When double perovskite Ba<sub>2</sub>MgWO<sub>6</sub> (-0.8% (001) biaxial strain) is calculated with HSE06@PBE, the calculated lowest direct band-gap energy E<sub>dir</sub> is 4.743 eV.
We ran PBE on HfO<sub>2</sub> (P4<sub>2</sub>/nmc) (+2% (001) biaxial strain) and found that its calculated lowest direct band-gap energy E<sub>dir</sub> is 4.380 eV. When unstrained HfO2 (phase not stated) is measured, the smallest direct gap is 5.9 eV.
We ran HSE06@PBE on MgCd<sub>2</sub>SnO<sub>4</sub> (Amm2) and found that its calculated lowest direct band-gap energy E<sub>dir</sub> is 1.474 eV.
When a sheet of Ge2SeTe (+0.5% biaxial strain in its plane) is calculated with HSE06@PBE, the calculated lowest direct band-gap energy E<sub>dir</sub> is 1.032 eV.
When Li<sub>6</sub>S<sub>2</sub>HBr (C2) (fixed Li<sub>6</sub>S<sub>2</sub>HI cell) is calculated with optB88-vdW, the calculated lowest direct band-gap energy E<sub>dir</sub> is 4.065 eV.
When HfZr<sub>3</sub>O<sub>8</sub> (P1) (ε_[001] = +3%, uniaxial) is calculated with GW (G0W0@PBE), the calculated lowest direct band-gap energy E<sub>dir</sub> is 5.342 eV.
We ran AM05 on Sr<sub>2</sub>ZrTiO<sub>6</sub> (I4/m) and found that its calculated lowest direct band-gap energy E<sub>dir</sub> is 2.674 eV.
When AlInN<sub>2</sub> (Cm) (+1.5% (001) biaxial strain) is calculated with HSE06, the calculated lowest direct band-gap energy E<sub>dir</sub> is 2.313 eV. Experiment gives Al0.5In0.5N (alloy, wurtzite, P63mc) an optical gap of 2.56 eV (film, sputtered on sapphire, degenerate n-type 10^20-10^21 cm-3, Burstein-Moss shifted).